r2SCAN predicts that Sn substituting for Si in TiSi2 (P3212) (1 in 18) has a ΔE_sub of 1.30 eV.
PET-OMAD-S (machine-learned potential) gives niobium substituting for palladium (NbPd) in Pd2In3 (P-3m1) (sublattice concentration 1/12) a ΔE_sub of 2.47 eV.
r²SCAN+D3(BJ)-ATM gives P substituting for S (site 2 of 6) in ScAs3S6 (P21/m) (1 in 24) (remark: doubtful: it includes the strain energy of another functional's geometry) a ΔE_sub of 1.39 eV.
PET-OMAD-S (machine-learned potential) predicts that Zn substituting for Mg in MgSc2CSn (P2/m) (1 in 6) has a ΔE_sub of 0.55 eV.
HSE06 predicts that La substituting for Sr in Sr-åkermanite (Sr2MgSi2O7) (P-421m) (1 in 8) (remark: doubtful: it includes the strain energy of another functional's geometry) has a ΔE_sub of 1.62 eV.
PET-OMAD-S (machine-learned potential) predicts that niobium substituting for tantalum (NbTa) in TaRhNiZn (I-4m2) (sublattice concentration 1/8) has a ΔE_sub of 0.16 eV.
vdW-DF gives zinc substituting for indium (ZnIn) (site 2 of 3) in In5GaN6 (P2) (sublattice concentration 1/10) (remark: doubtful: it includes the strain energy of another functional's geometry) a ΔE_sub of 0.84 eV.
r²SCAN+SOC gives indium substituting for zinc (InZn) (4-fold site) in ordered BaMg0.5Zn1.5Si2 (P-4m2) (sublattice concentration 1/12) (remark: doubtful: it includes the strain energy of another functional's geometry) a ΔE_sub of -0.27 eV.
PBEsol gives Si substituting for Bi (site 2 of 2) in LaScBi2O6 (R3) (1 in 6) (remark: doubtful: the cells may differ in a second way, such as a distortion that only some of them made, so their differences needn't come from the stated change) a ΔE_sub of -3.38 eV.
WC gives iridium substituting for rhodium (IrRh) (14-fold site) in Rh3Ga4 (R-3m) (sublattice concentration 1/12) (remark: doubtful: it includes the strain energy of another functional's geometry) a ΔE_sub of 0.64 eV.
HSE06 predicts that hafnium substituting for gallium (HfGa) (4-fold site) in Ca2Ga2O5 (Ima2) (sublattice concentration 1/8) has a ΔE_sub of -1.00 eV.
r2SCAN gives Ni substituting for Rh (next to 8 Rh and 4 Ru) in Ru4Rh5 (I4/mmm) (1 in 15) a ΔE_sub of 0.36 eV.
r²SCAN+SOC gives Ga substituting for Si (next to 6 Ti) in WTi5C4Si2 (P3m1) (1 in 8) (remark: doubtful: it includes the strain energy of another functional's geometry) a ΔE_sub of 0.00 eV.
OFR2 predicts that Zr substituting for Co in Co2FeSi (Fm-3m) (1 in 16) (remark: doubtful: it includes the strain energy of another functional's geometry) has a ΔE_sub of 1.62 eV.
optPBE-vdW gives Li substituting for Cu (4-fold site) in Y2Cu3GaGe4 (C222) (1 in 9) (remark: doubtful: it includes the strain energy of another functional's geometry) a ΔE_sub of -0.68 eV.
MACE-MPA-0 (machine-learned potential) gives chromium substituting for manganese (CrMn) in LiCu3MnSe4 (P-43m) (sublattice concentration 1/4) a ΔE_sub of 0.04 eV.
HSE06 gives palladium substituting for selenium (PdSe) (site 1 of 2) in epsilon-InSe (sublattice concentration 1/16) (remark: doubtful: it includes the strain energy of another functional's geometry) a ΔE_sub of 1.69 eV.
MACE-MPA-0 (machine-learned potential) predicts that Fe substituting for Rh in TiRhCo2 (P4/mmm) (1 in 8) (remark: doubtful: it relaxed to a cell whose proportions differ from the given one's by over 8%) has a ΔE_sub of 0.64 eV.
SevenNet-0 (machine-learned potential) gives strontium substituting for rubidium (SrRb) in Cs2RbAlCl6 (Fm-3m) (sublattice concentration 1/4) a ΔE_sub of -2.05 eV.
rVV10 gives nickel substituting for titanium (NiTi) in 1T-TiS2 (P-3m1) (sublattice concentration 1/9) a ΔE_sub of 3.93 eV.
PET-OMat-S (machine-learned potential) predicts that silver substituting for gold (AgAu) (site 2 of 3) in Sr2Au4CuSi3 (P-4m2) (sublattice concentration 1/12) has a ΔE_sub of 0.47 eV.
SCAN+rVV10 gives Bi incorporated on the Ir sublattice (site 1 of 2) in Ir2Si (Pnma, no. 62) (1 in 16) (remark: doubtful: it includes the strain energy of another functional's geometry) a ΔE_sub of 4.48 eV.
r²SCAN+SOC gives sodium substituting for potassium (NaK) in KSnF3 (P2_1/m) (sublattice concentration 1/6) a ΔE_sub of 0.41 eV.
MACE-MPA-0 (machine-learned potential) gives potassium substituting for strontium (KSr) (next to 1 Au and 2 Pd) in Sr8Pd5Au (I-4) (sublattice concentration 1/16) a ΔE_sub of 1.10 eV.
r2SCAN gives nitrogen substituting for oxygen (NO) in Y3ScO (R-3m) (sublattice concentration 1/7) a ΔE_sub of 2.72 eV.
HSE06 predicts that cobalt substituting for scandium (CoSc) in ScAlO3 perovskite (sublattice concentration 1/8) has a ΔE_sub of 6.77 eV.
r2SCAN gives sodium substituting for lithium (NaLi) in Li2SrSnSe4 (I-42m) (sublattice concentration 1/8) a ΔE_sub of 0.30 eV.
rev-vdW-DF2 predicts that Ge substituting for Ga in Ga2Al4AsSb5 (Pmm2) (1 in 8) (remark: doubtful: it includes the strain energy of another functional's geometry) has a ΔE_sub of 0.92 eV.
HSE06 predicts that germanium substituting for arsenic (GeAs) in chalcopyrite CdSiAs2 (sublattice concentration 1/16) (remark: doubtful: it includes the strain energy of another functional's geometry) has a ΔE_sub of 1.45 eV.
vdW-DF-cx gives rhenium substituting for aluminum (ReAl) in MnAl (Pm-3m) (sublattice concentration 1/16) (remark: doubtful: it includes the strain energy of another functional's geometry) a ΔE_sub of 1.04 eV.
HSE06 gives aluminum substituting for germanium (AlGe) (site 2 of 3) in ZrNi6Ge6 (P-31m) (sublattice concentration 1/18) (remark: doubtful: it includes the strain energy of another functional's geometry) a ΔE_sub of -0.69 eV.
PBEsol predicts that tin substituting for bismuth (SnBi) in InBi (P4/nmm) (sublattice concentration 1/16) has a ΔE_sub of 0.16 eV.